FePtNi6 (P4/mmm) by PET-OMat-S (machine-learned potential) → formation energy from the elements -0.1 eV/atom
ordered Cd₀.₅Mg₀.₅Te (R3m, rhombohedral) by PET-OMat-S (machine-learned potential) → formation energy from the elements -0.7 eV/atom
KVO2S (P4mm) by GGA-PBE → formation energy from the elements -1.7 eV/atom
PtNi₅ (C2/m, monoclinic) by r²SCAN (remark: doubtful: it includes the strain energy of another functional's geometry) → formation energy from the elements 0.0 eV/atom
Pb₂ZrNbO₆ (P4mm, tetragonal) by MACE-MPA-0 (machine-learned potential) → formation energy from the elements -2.3 eV/atom
CuNi2AgAl4 (P4/mmm) by revTPSS (remark: doubtful: it includes the strain energy of another functional's geometry) → formation energy from the elements -0.3 eV/atom
BaCaZr₂O₆ (P4/mmm, tetragonal) by GGA-PBEsol (remark: doubtful) → formation energy from the elements -3.3 eV/atom
Li₂TaNbO₆ (R3̄, rhombohedral) by GGA-PBEsol → formation energy from the elements -2.7 eV/atom
Zr4S3Se5 (P3m1) by GGA-PBE (remark: doubtful: it includes the strain energy of another functional's geometry) → formation energy from the elements -1.4 eV/atom
wurtzite aluminum monophosphide by PBEsol+SOC (remark: doubtful: it includes the strain energy of another functional's geometry) → formation energy from the elements -0.6 eV/atom; vs experimental value: AlP (cubic, F-43m): formation enthalpy = -164.4 kJ/mol (298 K)
Heusler Ru₂FeSn by GGA-PBEsol → formation energy from the elements 0.0 eV/atom
CaFe₂Mn₂O₈ (C2/m, monoclinic) by PBE+U → formation energy from the elements -2.0 eV/atom
BaSrTi₂O₆ (BST 50/50) (Amm2, orthorhombic) by GGA-PBE (remark: doubtful: it includes the strain energy of another functional's geometry) → formation energy from the elements -3.1 eV/atom
CoPtNi₆ (Pmm2, orthorhombic) by PET-OMat-S (machine-learned potential) → formation energy from the elements 0.0 eV/atom
SiC (P63/mmc) by GGA-PBE → formation energy from the elements 0.5 eV/atom; vs experimental value: SiC (cubic, beta, F-43m): formation enthalpy = -65.3 kJ/mol (298.15 K)
Ba₄Y₂ScSbSe₁₀ (Cm, monoclinic) by r²SCAN → formation energy from the elements -2.0 eV/atom
Ag3Ga4 (I4/mmm) by GGA-PBEsol → formation energy from the elements 0.0 eV/atom
VWC₂ (P6̄m2, hexagonal) by GGA-PBE → formation energy from the elements -0.2 eV/atom
HfTaO4 (P21/c) by GGA-PBEsol → formation energy from the elements -3.1 eV/atom
MoSi₂C₃ (Imm2, orthorhombic) by rSCAN (remark: doubtful: it includes the strain energy of another functional's geometry) → formation energy from the elements 0.2 eV/atom
AlB2N3 (Amm2) by revPBE (remark: doubtful: it includes the strain energy of another functional's geometry) → formation energy from the elements -0.9 eV/atom
Ni₃Au (Imm2, orthorhombic) by GGA-PBEsol → formation energy from the elements 0.1 eV/atom
InGaAlN₃ (P3m1, trigonal) by GGA-PBE → formation energy from the elements -0.5 eV/atom
HfZr5N6 (P-6m2) by optB88-vdW (remark: doubtful: it includes the strain energy of another functional's geometry) → formation energy from the elements -2.0 eV/atom
Re₃FeSi₄ (R3, rhombohedral) by revPBE (remark: doubtful: it includes the strain energy of another functional's geometry) → formation energy from the elements -0.3 eV/atom
PbSe (lead monoselenide) (F4̄3m, cubic) by DFT-LDA → formation energy from the elements -0.2 eV/atom; vs experimental value: PbSe (Fm-3m): formation enthalpy = -24.6 kcal/mol (298 K)
Au₂MgInSn (P6̄m2, hexagonal) by SCAN (remark: doubtful: it includes the strain energy of another functional's geometry) → formation energy from the elements -0.5 eV/atom
Hf₂ZrTiO₈ (C2/m, monoclinic) by GGA-PBEsol → formation energy from the elements -3.4 eV/atom
In₆AlP₅As₂ (R3m, rhombohedral) by GGA-PBEsol → formation energy from the elements -0.2 eV/atom
HfNiSi (F4̄3m, cubic) by r²SCAN (remark: doubtful: it includes the strain energy of another functional's geometry) → formation energy from the elements -0.8 eV/atom
InGaAlSb₃ (Cm, monoclinic) by GGA-PBE → formation energy from the elements -0.1 eV/atom
In2GeSiO7 (Cm) by GGA-PBE (remark: doubtful: it includes the strain energy of another functional's geometry) → formation energy from the elements -1.9 eV/atom